First-principles data

With DFT (r2SCAN), we obtain for a cadmium dopant on a molybdenum site (Cd_Mo) in orthorhombic Mo2C (molybdenum hemicarbide) (Pbcn, no. 60) (chemical-potential range limited by precipitation of the pure elements or by vacancies forming spontaneously, without other compounds as competing phases) (remark: not checked against measurements) a defect formation energy of dissolved Cd, Mo-rich chemical potentials, bulk Cd reference of 2.72 eV and a defect formation energy of dissolved Cd, C-rich chemical potentials, bulk Cd reference of 2.47 eV.
With RPBE-D3//r²SCAN+rVV10, we obtain for WF6 on non-crystalline Si3N4 with surface densities of 4.3 F and 4.3 NH per nm² (coverage 0.86 per nm², reacted: split into WF5 (on N) and F (on Si), 1 W-F bond opened) (remark: not checked against measurements; one small patch, and a learned potential made the glass; the surface is metastable, as it has a lower form; other products may be lower) a reactive adsorption energy from the gas (negative if exothermic) of -0.86 eV.
With G0W0@ωB97X-D3(BJ)//ωB97X-D3(BJ), we obtain for gaseous CoCl2(OH2) (name: aquadichlorocobalt) (remark: not checked against measurements) a binding energy of occupied level 19 counted down from the HOMO, degenerate levels counted once of 21.2 eV, a binding energy of occupied level 20 counted down from the HOMO, degenerate levels counted once of 24.0 eV and a binding energy of occupied level 21 counted down from the HOMO, degenerate levels counted once of 34.7 eV.
With PBE0-D3(BJ)/SMD//B3LYP-D4, we obtain for the GeH2(OH)-SiH3 + H2SO5 reaction in water (Ge–Si bond oxidation, cluster model of SiGe) (+3 explicit H2O, [preassociated etchant] = 1 M, stepwise oxidation) (remark: this method missed its lab check; in ωB97M-V/SMD it lies below a neighboring minimum, so is no barrier from that side) a ΔG‡(TS1) relative to separated reactants (Si–O formation + 2 H transfers, 25 °C) of 62.7 kJ/mol.
With r²SCAN+rVV10, we obtain for the reaction Si-CH3 + H2S → Si-SH + CH4 of one molecule with one Si-CH3 bond in methyl-terminated OSG (SiCOH) with Me/Si = 1.0 (Si22C22O33H66 cell) (post-reaction structure, single representative site, starting from Si-C length 1.85 Å, attacked Si coordination 3 O + 1 C, leaving C coordination 3 H + 1 Si, angles at C of 110, 111 and 112 deg to the bond) (remark: the glass is a bond-switching model) a Si(attacked)–S(molecule) distance of 2.13 angstrom.
With G0W0@ωB97X-D3(BJ)//ωB97X-D3(BJ), we obtain for gaseous RhF2Cl (name: chlorodifluororhodium) (remark: not checked against measurements) a binding energy of occupied level 13 counted down from the HOMO, degenerate levels counted once of 14.8 eV, a binding energy of occupied level 14 counted down from the HOMO, degenerate levels counted once of 15.3 eV, a binding energy of occupied level 15 counted down from the HOMO, degenerate levels counted once of 15.6 eV, a binding energy of occupied level 16 counted down from the HOMO, degenerate levels counted once of 15.6 eV, a binding energy of occupied level 17 counted down from the HOMO, degenerate levels counted once of 16.0 eV and a binding energy of occupied level 18 counted down from the HOMO, degenerate levels counted once of 16.9 eV.
Calculations on As on Si's site next to Mg on Si's site in 4H-SiC (P63mc) (4H polytype, charge -1, C1 symmetry, local vibrational mode: the 2nd highest of 5, mostly of atoms other than the defect's Mg, in a phonon gap) with DFT (r2SCAN) (remark: its lab check passed, but had no case like this; the structure may be metastable in r2SCAN) yield a harmonic wavenumber of 711 cm-1, a harmonic wavenumber ν̃ of the ²⁶Mg-labelled defect (²⁶Mg replacing ²⁴Mg) of 710 cm-1 and an ω_harm (one ¹²C → ¹³C, 2.06 Å from defect Mg) of 693 cm-1.
With optB88-vdW//rev-vdW-DF2, we obtain for the step CH3OH* + F* → CH3O* + HF* on Rh(111) with a preadsorbed F coverage of 9.9 nm⁻² (supercell area of 1.01 nm²) (remark: the same calculation in rev-vdW-DF2 missed its lab check on clean surfaces' barriers; it binds differently on the clean surface) a ΔETS relative to the clean surface (gas-phase reference for both) of 0.42 eV.
Calculations on a Zn atom (neighbours O at 1.91, 1.95, 2.10, 2.11 and 2.45 Å; nearest metal Ga at 2.93 Å; 3.05 Å from the defect) at interstitial H (charge +1; as a hydroxyl; nearest metals Ga at 2.5 Å, In at 2.7 Å, In at 2.9 Å, Zn at 3.1 Å and Ga at 3.1 Å) in amorphous In-Ga-Zn oxide (In:Ga:Zn = 2:3:1) with DFT (r2SCAN) (remark: such values missed their lab check; a learned potential made the glass) yield a ⁶⁷Zn quadrupole coupling C_Q (eQV_zz/h) of -24.8 MHz and a quadrupolar asymmetry parameter ηQ of 0.67.
With HSE06 on r²SCAN geometries, we obtain for an O atom (bonded to 4 In; 2.76 Å from the defect) at an O vacancy (charge 0; the missing O was bonded to 3 In; nearest metals In at 1.5 Å, In at 2.3 Å, In at 2.8 Å, In at 3.8 Å and In at 3.9 Å) in non-crystalline In–Ga–Zn oxide with [In]:[Ga]:[Zn] = 4:1:1 (remark: such values missed their lab check; a learned potential made the glass; includes a lasting rearrangement of the glass; the sign means little, as η is near 1) a ¹⁷O QCC (C_Q) of -2.26 MHz.
With detailed balance with unit sticking on optB88-vdW//rev-vdW-DF2, we obtain for AlH2(iPr-amd) adsorbed on Co(0001) (iPr-amd: N,N'-diisopropylacetamidinate) (remark: the same calculation in rev-vdW-DF2 missed its lab check on binding energies) a log₁₀ of the desorption rate coefficient in s⁻¹ at 300 °C of 0.9.
With HSE06 ΔSCF on r²SCAN+rVV10 geometries, we obtain for a surface In atom (bonded to 5 O, and to N of the adsorbate; 1.1 Å below the adsorbate-free surface's top heavy atom; one of 2 alike) beside the adsorbed product of the step O-H* + Ti(NMe2)4 → O-Ti(NMe2)3* + HNMe2 on hydroxylated (111) surface of bixbyite-type In2O3 with a bridging OH coverage of 3.4 nm⁻² (adsorbed at an areal density of 0.56/nm²) (remark: its lab check passed, but had no case like this; its calibration, in a metal, may not carry over; the product may have lower forms) an EB(In 3d5/2) (adsorbate-free surface E_vac = 0, calibrated to one experimental line) of 448.13 eV.
Calculations on the recoil ejection of H from the surface of hydroxylated anatase TiO2(001), with 4.7 terminal OH per nm² (kick along the outward normal to the H atom, which has 1 H-O bond to the surface and is outermost, 1.28 nm² cell at 0 K, one trajectory after a recoil of 5.955 eV) with r²SCAN molecular dynamics yield a ΔE_pot(t = 1.71 fs) of 2.14 eV, a ΔE_pot(t = 4.1 fs) of 4.28 eV, a ΔE_pot(t = 8.46 fs) of 5.13 eV and a ΔE_pot(t = 15.19 fs) of 5.33 eV.
With r²SCAN+rVV10, we obtain for Y:HfO2 in the antipolar Pbca phase, 6.25 cation% Y, with compensating V_O on 1.56% of O sites (epitaxial constraint: polar phase (111), biaxial strain 0%, orientation of lowest energy for this phase, 1 SQS, Hf30Y2O63) (remark: not checked against measurements) a pseudocubic short-axis length of 5.039 angstrom, a second-longest pseudocubic lattice parameter of 5.070 angstrom and a longest pseudocubic lattice constant of 5.227 angstrom.
Calculations on an isolated Cr adatom on H-covered Ru(0001) (1 ML H, fcc sites) with transition-state theory on r²SCAN+rVV10 (remark: this method missed its lab check on barriers) yield a k_hop per path along the easiest direction (T = 25 °C) of 3.7e+07 s⁻¹, a k_hop per path along the easiest direction (T = 100 °C) of 3.6e+08 s⁻¹, a k_hop per path along the easiest direction (T = 250 °C) of 4.7e+09 s⁻¹ and a k_hop per path along the easiest direction (T = 400 °C) of 2e+10 s⁻¹.
Calculations on an O atom (bonded to 3 Ga; 3.57 Å from the defect) at an O vacancy (charge +2; the missing O was bonded to 3 Ga; nearest metals Ga at 2.0 Å, Ga at 2.2 Å, Ga at 2.2 Å, Ga at 3.1 Å and Ga at 3.6 Å) in amorphous Ga-Zn oxide (Ga:Zn = 5:1) with HSE06 on r²SCAN geometries (remark: such values missed their lab check; a learned potential made the glass) yield a ¹⁷O QCC (C_Q) of 6.00 MHz.
With DFT (r2SCAN), we obtain for helium trapped by the aluminum vacancy in cubic IrAl (Pm-3m, no. 221) (helium with 8 Ir and 6 Al in its coordination shell) (remark: the real crystal is probably full of vacancies, unlike this ideal one) a He LVM energy (lowest of 3 modes, fixed host) of 67 meV, a He LVM energy (middle of 3 modes, fixed host) of 67 meV and a highest vibrational mode energy ħω of He (host atoms fixed) of 67 meV.
Calculations on an N atom (in C2H8NSi; bonded to 2 C and Si) of reacted SiH3(NMe2) (split into C2H8NSi (on O) and H (on Si)) on surface of dried amorphous SiO2, with exposed Si atoms under strain and 1.4 free OH per square nanometre (adsorbed at an areal density of 0.69/nm²) with r²SCAN on r²SCAN+rVV10 geometries (remark: one small patch, and a learned potential made the glass; the surface is metastable, as it has a lower form; other products may be lower) yield a Bader atomic charge q(N) in the electronic ground state of -1.57 e, a QTAIM charge of N in the presence of the core hole, including the hole's charge of -1.34 e and an extra electrons in the adsorbate's Bader volumes with the core hole relative to the ground state (overestimate of charge transfer) of 0.11.
Calculations on a nitrogen dopant on an oxygen site neighboring a carbon dopant on an oxygen site (N_O–C_O) in HfZrO4 (hafnium zirconate) (Pc, no. 7) (polar orthorhombic phase, Hf and Zr in alternate (001) planes, charge -1, at a 4-fold site of O and a 3-fold site of O, C1 symmetry, local vibrational mode: the only one, mainly a stretch of N-C) with DFT (r2SCAN) (remark: its lab check passed, but had no case like this) yield a harmonic isotope shift ν(¹³C) − ν(¹²C) for substitution of the defect C atom of -17.3 cm-1 and a harmonic wavenumber shift Δν for ¹⁵N-for-¹⁴N substitution at the defect's nitrogen atom of -9.8 cm-1.
With r²SCAN+rVV10, we obtain for Mg-substituted m-phase Hf0.25Zr0.75O2 (P21/c) with a Mg cation fraction of 6.25% and a compensating O-vacancy fraction of 3.12% (fully relaxed, single Zr23Hf7Mg2O62 SQS) a Bader charge of Mg (average) of 1.77 e, a Bader charge of Zr (average) of 2.68 e, a Bader charge of Hf (average) of 2.72 e and a Bader charge of O (average) of -1.36 e.
Calculations on tetragonal (P42/nmc) HfO2 with La on 6.25% of the cation sites and compensating vacancies on 1.56% of the O sites (clamped to the polar phase's (111) plane at -2% biaxial strain, in its own lowest orientation, one quasi-random Hf30La2O63 cell) with r²SCAN+rVV10 (remark: the tetragonal cell is distorted, and is tetragonal only on average) yield a mean of the two in-plane normal stresses (positive in tension) of -3.6 GPa.
With LAK on r²SCAN geometries, we obtain for a Zn atom (bonded to 4 O; 2.41 Å from the defect) at an O vacancy holding one H (charge +1; as H on metal; the missing O was bonded to 1 In, 1 Ga and 1 Zn; nearest metals Ga at 1.7 Å, In at 2.3 Å, Zn at 2.4 Å, In at 3.3 Å and Zn at 3.3 Å) in non-crystalline In–Ga–Zn oxide with [In]:[Ga]:[Zn] = 2:1:2 (remark: such values missed their lab check; a learned potential made the glass) a ⁶⁷Zn quadrupole coupling C_Q (eQV_zz/h) of 23.8 MHz.
With RPBE on rescaled rev-vdW-DF2 geometries, we obtain for Si-terminated C49-TiSi2(021) with one Ti atom 1.0 Å below the surface replaced by H (axes a < c < b, H sits at the side of the vacancy, whose formation is included) (remark: the same calculation in rev-vdW-DF2 missed its lab check on pure metals; the real surface would probably be partly covered by its own adatoms; metastable, as the impurity lies lower away from the site) a substitutional formation energy of H on the Ti site relative to ½ H2(g) and bulk Ti of 3.00 eV and a solute segregation energy (zero at the corresponding site 4.5 Å deep, negative where this site is more stable) of -0.70 eV.
With CCSD(T)//ωB97X-D3(BJ), we obtain for the gas-phase conversion of Ta(CH3)3Cl2 to Ta(CH3S)(CH3)2Cl2 via protonolysis by CH3SH with release of CH4 (remark: the same calculation in ωB97M-V missed its lab check on activation energies; its basis overbinds saddles with such heavy atoms, so the barrier is probably too low) a 298 K activation enthalpy for the singlet channel measured from the separated-reactant asymptote of 50.9 kJ/mol.
Calculations on CH3 adsorbed on Ni-terminated δ-Ni2Si(100) (axes b < a < c) precovered with 5.7 CO per nm² (1.05 nm² cell) with rev-vdW-DF2 (remark: this method missed its lab check on clean surfaces) yield an adsorption energy (negative values indicate binding) of -2.10 eV and a weakening of adsorption relative to the clean surface (positive if weaker) of 0.08 eV.
Calculations on the reaction H2O(g) + H* → OH* + H2(g) (exchange with a surface group; the molecule's H atom bonds to the surface group's H atom, and the rest of the molecule stays on the surface) at a surface Al atom on otherwise adsorbate-free AlN(11-20) (cell area 1.07 nm²) with r²SCAN+rVV10 (remark: its k-points omit Γ, so the gap may be too wide) yield an E_HOMO − E_vac of the slab before the reaction step of -5.75 eV, a slab LUMO energy relative to vacuum before the reaction step of -2.32 eV, an energy of the slab's highest occupied state with respect to vacuum after reaction and desorption of any gaseous byproduct of -5.64 eV and a vacuum-aligned lowest empty level of the slab after reaction and purge of any gaseous product of -2.76 eV.
Calculations on C on O's site next to Sr on Zr's site in monoclinic ZrO2 (P21/c) (charge -1, spin 1/2, on the O site with 3 Zr at a mean 2.09 Å, about C1 symmetry, nucleus: O with 4 Zr at 2.13 to 2.27 Å, 2.71 Å from the atom with the most spin) with hybrid DFT (HSE06) yield a ¹⁷O principal hyperfine coupling constant (smallest in magnitude) of -3.78 MHz, an intermediate-magnitude principal value of the ¹⁷O hyperfine tensor of -3.96 MHz, a principal component of A(¹⁷O) with the largest absolute value of -9.43 MHz and a core-polarization contribution to the ¹⁷O isotropic hyperfine coupling constant of 1.24 MHz.
With TASK, we obtain for missing O atom with H added, near the boundary of amorphous La2O3 on amorphous SiO2 (in the amorphous SiO2, 1.6 Å away from interface 1) (remark: one site in one model; a metastable level in HSE06; the passivant doesn't stay bonded at the defect; its depth differs with its charge; the same calculation in HSE06 missed its lab check) an ε(+1/0) − E_VBM, a-La2O3 of 3.87 eV.
With r²SCAN+rVV10, we obtain for W substituting for Sc at the coincidence interface of Al3Sc(111) with two sheets of graphene (one solute atom per 0.87 nm², matched at 3:16 surface cells, rotated by 30°, graphene strained by 1.8% and 1.8%) (remark: the same calculation in r2SCAN missed its lab check; an idealized interface, with no sites tried inside the graphene) a Rice-Wang embrittlement energy per solute atom, signed negative for embrittlers and positive for cohesion enhancers, solute ending up on the Al3Sc fracture surface of 0.02 eV and a solute-induced change in the work of separation per unit area, with the solute left on the Al3Sc fracture surface of 0.00 J m-2.
With PBEsol at r²SCAN's lattice, we obtain for a silicon dopant on an aluminum site neighboring a nitrogen dopant on an oxygen site (Si_Al–N_O) in α-aluminum(III) oxide (C1 geometry, q = -2) a N–Si bond length at the defect of 1.697 angstrom.
Calculations on an unsaturated bond on a Ge atom bonded to three O atoms, close to the interface of GeO2 on Ge(110) (2.0 Å into the amorphous GeO2 from interface 2, EF at the VBM of Ge, vs. H2 molecules) with DFT (r2SCAN) (remark: one site in one model; not checked against measurements) yield a formation energy of the charge state +1 defect from the hydrogen-passivated site of 1.38 eV, a formation energy of the charge state 0 defect from the hydrogen-passivated site of 1.07 eV and a formation energy of the charge state -1 defect from the hydrogen-passivated site of 1.39 eV.
With LC-ωPBE-D3(BJ)/SMD//B3LYP-D4 with no outer waters, we obtain for the aqueous conversion of [Fe(C6H5O7)(OH)(H2O)2]²⁻ (octahedral, quintet, ligand bound by 1 alcohol OH and 2 carboxyl O, protonated at coordinated alcohol O) to [Fe(C6H5O7)(OH)(H2O)]²⁻ (trigonal bipyramidal, quintet, ligand bound by 1 alcohol OH and 2 carboxyl O, protonated at coordinated alcohol O) (balanced by liquid water; ligand, in any protonation state: citrate) (remark: not checked against measurements) a standard Gibbs energy change at 25 °C of -2.4 kJ/mol.